Relaxed structures from a DFT study of the reaction Ni(acac)2* → Ni(acac)* + acac* on Al/Ni-terminated NiAl(110) precovered with 7.3 CH3 per nm²

They can include metastable forms and reference structures, such as a clean host or a free molecule. Learned potentials proposed many of the starting structures, and made any amorphous part.

A slab (Al56C12H36Ni56), relaxed in rev-vdW-DF2 with the first 56 atoms held:
160
Lattice="14.112 0 0 -4.704 11.6418 0 0 0 25" pbc="T T F"
Ni 0 0 6
Ni 7.056 0 6
Al 4.704 0.832 6
Al 11.76 0.832 6
Ni 2.352 1.663 6
Ni 9.408 1.663 6
Al 0 2.495 6
Al 7.056 2.495 6
Ni 4.704 3.326 6
Ni 11.76 3.326 6
Al 2.352 4.158 6
Al 9.408 4.158 6
Ni 0 4.989 6
Ni 7.056 4.989 6
Al -2.352 5.821 6
Al 4.704 5.821 6
Ni 2.352 6.652 6
Ni 9.408 6.652 6
Al 0 7.484 6
Al 7.056 7.484 6
Ni -2.352 8.316 6
Ni 4.704 8.316 6
Al 2.352 9.147 6
Al 9.408 9.147 6
Ni 0 9.979 6
Ni 7.056 9.979 6
Al -2.352 10.81 6
Al 4.704 10.81 6
Ni 3.528 0 8.037
Ni 10.584 0 8.037
Al 1.176 0.832 8.037
Al 8.232 0.832 8.037
Ni 5.88 1.663 8.037
Ni 12.936 1.663 8.037
Al 3.528 2.495 8.037
Al 10.584 2.495 8.037
Ni 1.176 3.326 8.037
Ni 8.232 3.326 8.037
Al -1.176 4.158 8.037
Al 5.88 4.158 8.037
Ni 3.528 4.989 8.037
Ni 10.584 4.989 8.037
Al 1.176 5.821 8.037
Al 8.232 5.821 8.037
Ni -1.176 6.652 8.037
Ni 5.88 6.652 8.037
Al 3.528 7.484 8.037
Al 10.584 7.484 8.037
Ni 1.176 8.316 8.037
Ni 8.232 8.316 8.037
Al -1.176 9.147 8.037
Al 5.88 9.147 8.037
Ni -3.528 9.979 8.037
Ni 3.528 9.979 8.037
Al 1.176 10.81 8.037
Al 8.232 10.81 8.037
Al 11.775 0.847 9.978
Al 4.715 0.852 9.958
Ni 9.41 1.652 10.05
Al 0.011 2.487 10.031
Ni 11.759 3.353 9.975
Al 2.327 4.155 10.05
Al 11.725 5.831 9.971
Al 7.043 7.495 10.012
Ni 7.037 9.971 9.997
Al 4.688 10.82 10.043
Ni 7.091 0.046 10.069
Ni 2.354 1.629 10.105
Al 7.064 2.536 10.078
Ni 4.731 3.357 10.146
Al 9.397 4.167 10.102
Ni 0.012 5.019 10.13
Al 4.732 5.87 10.08
Al -0.031 7.484 10.076
Ni -2.379 8.325 10.088
Al 9.392 9.15 10.066
Al 2.338 9.155 10.096
Ni -0.019 9.992 10.053
Al -2.37 10.804 10.077
Ni -4.69 11.628 10.055
Ni 9.355 6.639 10.156
Ni 2.304 6.689 10.231
Ni 4.633 8.348 10.153
Ni 7.078 5.018 10.31
Ni 3.638 0.069 11.878
Ni 10.651 0.069 11.882
Ni 5.77 1.643 11.914
Ni 12.923 1.605 11.922
Ni 3.495 5.059 11.865
Ni -1.305 6.509 11.916
Ni 1.137 3.194 11.998
Ni 8.27 3.261 12.029
Al -1.142 4.016 12.049
Ni 10.715 4.991 11.984
Ni 5.979 6.785 11.982
Ni 8.187 8.331 11.99
Ni 1.069 8.376 12
Al 1.221 10.838 12.015
Al 8.175 10.815 12.05
Al 10.672 2.514 12.054
Al 3.465 2.561 12.12
Al 10.539 7.525 12.104
Al -1.218 9.168 12.132
Al 5.849 9.267 12.07
Ni -3.58 9.95 12.067
Ni 3.528 10.105 12.094
Al 1.135 0.746 12.183
Al 8.299 0.856 12.204
Al 5.842 4.202 12.367
Al 1.098 5.796 12.369
Al 8.303 5.759 12.424
Al 3.479 7.545 12.365
C 5.108 0.406 13.62
C 11.514 6.312 13.652
C 6.662 8.144 13.666
C 8.342 2.053 13.925
C 2.493 2.907 13.919
C -0.218 8.848 13.915
H 4.067 0.303 13.986
H 5.445 1.413 13.95
H 1.391 3.026 14.032
H 8.417 3.166 13.98
H -1.538 6.345 13.97
H 6.265 7.162 14.001
H 7.714 8.2 14.017
H 0.839 8.476 13.975
H -3.522 10.173 14.025
C -3.478 11.296 13.967
H 11.109 5.366 14.062
C 3.434 10.389 14.107
H 11.011 7.114 14.235
H 0.999 11.341 14.23
H 6.128 8.901 14.277
H 9.243 1.682 14.441
H 2.94 3.78 14.406
C 5.648 4.087 14.395
C 0.783 5.589 14.383
C 3.538 7.214 14.37
H 0.351 0.004 14.536
H 7.457 1.803 14.525
H 2.733 2.01 14.513
C 8.516 5.763 14.462
H -0.803 8.108 14.476
H 2.726 9.659 14.521
H -0.233 9.786 14.484
H 4.424 10.182 14.54
H 3.144 11.373 14.498
H -2.562 11.562 14.515
H 0.026 4.811 14.581
H 3.694 6.154 14.61
H 4.921 3.328 14.712
H 9.103 4.902 14.815
H 5.318 5.047 14.817
H 0.433 6.519 14.85
H 9.03 6.671 14.813
H 2.59 7.516 14.838
H 4.341 7.792 14.846
H 6.609 3.835 14.86
H 1.695 5.292 14.912
H 7.543 5.729 14.966
